First-principles data

crystal & symmetry & case & functional & remark & result \\
\hline
Sc$_{5}$SiS$_{5}$ & #12 & - & vdW-DF3-opt1 & - & density of states within about 0.4 eV of the Fermi level 0.230 states/eV per atom \\
V$_{5}$Se$_{4}$ & #87 & platinum on the vanadium site ($\mathrm{Pt_{V}}$) (12-fold site), substituted fraction x = 1/15 & DFT-PBEsol & - & density of states within about 0.4 eV of the Fermi level 0.772 states/eV per atom \\
Sc$_{3}$AsTe & #11 & indium on the scandium site ($\mathrm{In_{Sc}}$) (12-fold site), substituted fraction x = 1/18 & DFT-PBEsol & - & density of states within about 0.4 eV of the Fermi level 0.772 states/eV per atom \\
Co2HfSi2 & I4/mmm & Ti substituting for Hf, 1 in 5 & DFT-HSE06 & - & density of states within about 0.4 eV of the Fermi level 0.294 states/eV per atom \\
Y4CuIn & P21/m & Sr substituting for Y (12-fold site), 1 in 16 & DFT-HSE06 & - & density of states within about 0.4 eV of the Fermi level 0.629 states/eV per atom \\
Ti$_{4}$Ni$_{2}$P$_{3}$ & #38 & neutral titanium vacancy defect ($\mathrm{Vac_{Ti}}$) (site 2 of 3), supercell of 36 atoms & DFT-HSE06 & - & density of states within about 0.4 eV of the Fermi level 0.406 states/eV per atom \\
NbVMo$_{2}$F$_{12}$ & #139 & - & DFT-PBEsol & not the ground state; doubtful: two programs disagree under PBEsol & density of states within about 0.4 eV of the Fermi level 0.488 states/eV per atom; spin polarisation near the Fermi level 4.98 %; largest spin moment on one atom 2.251 μB \\
La$_{3}$Ru$_{2}$Sn$_{7}$ & #10 & - & HISS & - & density of states within about 0.4 eV of the Fermi level 0.463 states/eV per atom \\